Simulation summary

1. Co₇Y₂B₃ in #191: r²SCAN+DMFT at 600 K with a fixed double counting proportion of states on the magnetic ions at the poorer edge of the DMFT band gap, defined as 0 if the gap is absent or set by a broad band 0.00 %